## BaRuO$_{3}$ (P6$_{3}$/mmc)
r2SCAN results
average surface energy γ$_{avg}$ of the Wulff particle: 0.90 J/m²
area fraction of the dominant facet family in the Wulff shape: 39 %
equilibrium morphology flatness: 1
energy of formation for a particle 5 nanometres in size: -1.929 eV/atom

## MnRhTe$_{4}$ (P2/m)
r2SCAN results
average surface energy γ$_{avg}$ of the Wulff particle: 0.32 J/m²
area fraction of the dominant facet family in the Wulff shape: 35 %
equilibrium morphology flatness: 1.72
elongation of the Wulff polyhedron: 1.14
sphericity of the Wulff shape: 0.86
energy of formation for a particle 5 nanometres in size: -0.306 eV/atom

## Rb2LaPd5As2 (Cmcm)
r2SCAN results
average surface energy γ$_{avg}$ of the Wulff particle: 0.24 J/m²
area fraction of the dominant facet family in the Wulff shape: 76 %
equilibrium morphology flatness: 6.98
elongation of the Wulff polyhedron: 1.02
sphericity of the Wulff shape: 0.53
energy of formation for a particle 5 nanometres in size: -0.604 eV/atom

## CsTi9B12Sb6 (P-31m)
r2SCAN+rVV10 results
average surface energy γ$_{avg}$ of the Wulff particle: 0.76 J/m²
area fraction of the dominant facet family in the Wulff shape: 66 %
equilibrium morphology flatness: 3.96
elongation of the Wulff polyhedron: 1
sphericity of the Wulff shape: 0.68
energy of formation for a particle 5 nanometres in size: -0.695 eV/atom

## Ta$_{3}$Al$_{2}$C (P4$_{1}$32)
r2SCAN results
average surface energy γ$_{avg}$ of the Wulff particle: 2.59 J/m²
equilibrium morphology flatness: 1
elongation of the Wulff polyhedron: 1
sphericity of the Wulff shape: 0.98
energy of formation for a particle 5 nanometres in size: -0.239 eV/atom

## KNi$_{2}$Al$_{2}$SbSi$_{2}$O$_{12}$ (C2)
r2SCAN+U results
average surface energy γ$_{avg}$ of the Wulff particle: 0.57 J/m²
area fraction of the dominant facet family in the Wulff shape: 75 %

## NaReO4 (I41/a)
r2SCAN results
average surface energy γ$_{avg}$ of the Wulff particle: 0.23 J/m²
area fraction of the dominant facet family in the Wulff shape: 39 %
equilibrium morphology flatness: 1
elongation of the Wulff polyhedron: 1.06
sphericity of the Wulff shape: 0.94
energy of formation for a particle 5 nanometres in size: -1.958 eV/atom

## Zr$_{8}$Ga$_{3}$Ge$_{11}$AsTe (Amm2)
r2SCAN results
average surface energy γ$_{avg}$ of the Wulff particle: 0.80 J/m²
area fraction of the dominant facet family in the Wulff shape: 59 %
equilibrium morphology flatness: 2.97
elongation of the Wulff polyhedron: 1.17
sphericity of the Wulff shape: 0.74
energy of formation for a particle 5 nanometres in size: -0.531 eV/atom

## CsNi$_{3}$In$_{5}$ (P6/mmm)
r2SCAN+rVV10 results
average surface energy γ$_{avg}$ of the Wulff particle: 0.64 J/m²
area fraction of the dominant facet family in the Wulff shape: 49 %
equilibrium morphology flatness: 2.42
elongation of the Wulff polyhedron: 1
sphericity of the Wulff shape: 0.82
energy of formation for a particle 5 nanometres in size: -0.050 eV/atom

## NaTaO$_{2}$(SO$_{4}$) (I4/mcm)
r2SCAN results
average surface energy γ$_{avg}$ of the Wulff particle: 0.41 J/m²
area fraction of the dominant facet family in the Wulff shape: 76 %
equilibrium morphology flatness: 1
elongation of the Wulff polyhedron: 1.62
energy of formation for a particle 5 nanometres in size: -2.197 eV/atom

## marcasite-type FeSe$_{2}$
r2SCAN+rVV10 results
average surface energy γ$_{avg}$ of the Wulff particle: 1.18 J/m²
area fraction of the dominant facet family in the Wulff shape: 51 %
equilibrium morphology flatness: 1.08
elongation of the Wulff polyhedron: 1.1
sphericity of the Wulff shape: 0.90
energy of formation for a particle 5 nanometres in size: -0.181 eV/atom

## NaCaYMgCo$_{3}$Si$_{3}$ (P4/nmm)
r2SCAN+rVV10 results
average surface energy γ$_{avg}$ of the Wulff particle: 0.63 J/m²
area fraction of the dominant facet family in the Wulff shape: 73 %
equilibrium morphology flatness: 5.26
elongation of the Wulff polyhedron: 1
sphericity of the Wulff shape: 0.60
energy of formation for a particle 5 nanometres in size: -0.370 eV/atom

## LiAl3 (P63/mmc)
r2SCAN results
average surface energy γ$_{avg}$ of the Wulff particle: 0.78 J/m²
area fraction of the dominant facet family in the Wulff shape: 38 %
equilibrium morphology flatness: 1
elongation of the Wulff polyhedron: 1.15
sphericity of the Wulff shape: 0.94
energy of formation for a particle 5 nanometres in size: 0.041 eV/atom

## Hf$_{2}$O$_{3}$S (P2$_{1}$/c)
r2SCAN results
average surface energy γ$_{avg}$ of the Wulff particle: 0.83 J/m²
area fraction of the dominant facet family in the Wulff shape: 52 %
equilibrium morphology flatness: 2.39
elongation of the Wulff polyhedron: 1.02
sphericity of the Wulff shape: 0.80
energy of formation for a particle 5 nanometres in size: -3.135 eV/atom

## RbSeS (P-1)
r2SCAN+rVV10 results
average surface energy γ$_{avg}$ of the Wulff particle: 0.21 J/m²
area fraction of the dominant facet family in the Wulff shape: 28 %
equilibrium morphology flatness: 1.01
elongation of the Wulff polyhedron: 1.3
sphericity of the Wulff shape: 0.90
energy of formation for a particle 5 nanometres in size: -0.728 eV/atom

## Ge6N7 (P6/m)
r2SCAN results
average surface energy γ$_{avg}$ of the Wulff particle: 0.70 J/m²
area fraction of the dominant facet family in the Wulff shape: 51 %
equilibrium morphology flatness: 1
elongation of the Wulff polyhedron: 2
sphericity of the Wulff shape: 0.88
energy of formation for a particle 5 nanometres in size: 0.159 eV/atom

## Sc$_{5}$Zr$_{11}$HgB$_{30}$Bi (P3m1)
r2SCAN results
average surface energy γ$_{avg}$ of the Wulff particle: 0.81 J/m²
area fraction of the dominant facet family in the Wulff shape: 82 %
equilibrium morphology flatness: 9.02
elongation of the Wulff polyhedron: 1

## Ti$_{24}$TaN$_{26}$ (P3m1)
r2SCAN results
average surface energy γ$_{avg}$ of the Wulff particle: 0.79 J/m²
area fraction of the dominant facet family in the Wulff shape: 65 %
equilibrium morphology flatness: 4.41
elongation of the Wulff polyhedron: 1
sphericity of the Wulff shape: 0.61
energy of formation for a particle 5 nanometres in size: -1.768 eV/atom

## α-Y2Si2O7 (P-1)
r2SCAN+rVV10 results
average surface energy γ$_{avg}$ of the Wulff particle: 0.91 J/m²
area fraction of the dominant facet family in the Wulff shape: 46 %
equilibrium morphology flatness: 2.33
elongation of the Wulff polyhedron: 1.05
sphericity of the Wulff shape: 0.79
energy of formation for a particle 5 nanometres in size: -3.398 eV/atom

## CeZr2C2N (P4/nmm)
PBEsol results
average surface energy γ$_{avg}$ of the Wulff particle: 0.92 J/m²
area fraction of the dominant facet family in the Wulff shape: 53 %
equilibrium morphology flatness: 2.25
elongation of the Wulff polyhedron: 1
sphericity of the Wulff shape: 0.75
energy of formation for a particle 5 nanometres in size: -0.952 eV/atom

## TlV$_{3}$O$_{8}$ (P2/c)
r2SCAN+rVV10 results
remark: with most of the surface rearranged
average surface energy γ$_{avg}$ of the Wulff particle: 0.37 J/m²
area fraction of the dominant facet family in the Wulff shape: 29 %
equilibrium morphology flatness: 1.24
elongation of the Wulff polyhedron: 1.32
sphericity of the Wulff shape: 0.88
energy of formation for a particle 5 nanometres in size: -2.251 eV/atom

## Ba$_{3}$Ni$_{2}$PtO$_{9}$ (P6$_{3}$/mmc)
r2SCAN+U results
average surface energy γ$_{avg}$ of the Wulff particle: 0.83 J/m²
area fraction of the dominant facet family in the Wulff shape: 71 %
equilibrium morphology flatness: 1
elongation of the Wulff polyhedron: 3.21
energy of formation for a particle 5 nanometres in size: -1.739 eV/atom

## Rb2Mg17Te18 (P-4m2)
r2SCAN+rVV10 results
average surface energy γ$_{avg}$ of the Wulff particle: 0.32 J/m²
area fraction of the dominant facet family in the Wulff shape: 54 %
equilibrium morphology flatness: 2.42
elongation of the Wulff polyhedron: 1
sphericity of the Wulff shape: 0.75
energy of formation for a particle 5 nanometres in size: -0.930 eV/atom

## NdAgOS (P4/nmm), face: (0 0 1)
r2SCAN results
average surface energy γ$_{avg}$ of the Wulff particle: 0.78 J/m²
equilibrium morphology flatness: 1.22
elongation of the Wulff polyhedron: 1
sphericity of the Wulff shape: 0.90
energy of formation for a particle 5 nanometres in size: -2.017 eV/atom
contribution of {001} to the surface area of the equilibrium crystal shape (ECS): 5 %